| Crystal | System | Theory | Remark | (+2/+1) charge transition level above the Ge VBM [eV] | (+2/0) charge transition level above the Ge VBM [eV] |
|---|---|---|---|---|---|
| near-interface O vacancy in GeO2/Ge(111) | 2-coordinated site (all Ge) in amorphous GeO2, 3.0 Å away from interface 1 | r2SCAN | one site in one model; one charge is only metastable; not converged with the cell's size; the same calculation in HSE06 missed its lab check | -0.23 | -1.08 |